At the TASK level, Cu2HgGeS2Se2 (space group C2) shows a calculated direct gap E<sub>g</sub>,dir of 0.403 eV.

According to r2SCAN, CrFePt2Pd2Cu2 (space group C222) (remark: not the ground state) has a mean nearest-neighbour (NN) distance of chromium for a coordination number of 12 of 2.698 Å.